Simulation summary

| Compound | Space group | System | Functional | Remark | Result |
|---|---|---|---|---|---|
| Ti₄MoWC₄ | Pm, monoclinic | ε_biax = +1.5% in the (001) plane, all other strains zero | r2SCAN | without LO-TO splitting | top optical phonon 685 cm⁻¹ |
| YAu₄Sn | P6/mmm, hexagonal | - | PET-OMat-S (machine-learned potential) | - | energy of formation -0.5 eV per atom |
| Cs2AgRhF6 | Fm-3m | - | PET-MAD-S 1.6+D3(BJ) (machine-learned potential) | - | bulk modulus 55 GPa |
| CaPdAu₄ | F4̄3m, cubic | - | OFR2 | - | density of states within about 0.2 eV of the Fermi level 0.213 states/eV per atom |
| Mo₃Cu | Immm, orthorhombic | - | optB88-vdW | - | volume 15 Å³ per atom |
| TiFeNiAl | F4̄3m, cubic | +3% (001) biaxial strain | PBEsol+DMFT | - | largest lasting moment of a d shell in the paramagnet 0.530 μB; largest instantaneous moment of a d shell 1.751 μB; mass enhancement of the quasiparticles 1.647 |
| ordered Ba₀.₅Sr₀.₅O₂ | Cmmm, orthorhombic | -1% (100) biaxial strain | r2SCAN+D4 | - | static permittivity 18 |
| Cu₂HgSnSe₂Te₂ | Fmm2, orthorhombic | under uniaxial strain of +1% in the [010] direction, other dimensions fixed | SevenNet-0 (machine-learned potential) | without LO-TO splitting | top optical phonon 173 cm⁻¹ |
| Ta₂VN₃ | P6̄2c, hexagonal | - | PET-OMat-S (machine-learned potential) | without LO-TO splitting | top optical phonon 723 cm⁻¹ |
| ordered Sn₀.₁Ge₀.₃Si₀.₆ | R3m, rhombohedral | +2.4% (0001) biaxial strain | r2SCAN+SOC | - | energy relative to the unstrained cell 14.64 meV/atom; mean in-plane stress, positive in tension 4.208 GPa |
| InGa₃P₃Sb | P3m1, trigonal | - | PET-MAD-S 1.6 (machine-learned potential) | - | shear modulus (Hill average) 36.99 GPa; Young's modulus (Hill average) 93.47 GPa; elastic constant C11 115.5 GPa; elastic constant C12 45.14 GPa; elastic constant C13 30.84 GPa; elastic constant C33 149.3 GPa |
| barium peroxide | C2/m, monoclinic | lattice parameters set to SrO₂ values | r2SCAN | - | mean distance to the nearest neighbour 1.784 Å; mean distance from the Ba site to its 8 nearest neighbours 2.688 Å |